DFT results

Experimentally, ZrSiO4 (I41/amd) has a bulk modulus of 227.9 GPa (zircon, single crystal, 298 K, adiabatic, nonmetamict).
Task: estimate the RPBE result for zirconium orthosilicate (I4_1/amd, #141).
Answer: bulk modulus 189 GPa

Task: estimate the DFT-PBE result for Ni31Si12 (P321).
Answer: bulk modulus 200 GPa

Measurements on Li2O (Fm-3m) find a = 4.619 Å (antifluorite).
Q: What does revPBE+D3 give for Li2O (Fm-3m)?
A: The a is 4.479 angstrom.

Task: estimate the vdW-DF-cx result for chalcopyrite zinc silicon phosphide.
Answer: V/N 18.9 Å³ per atom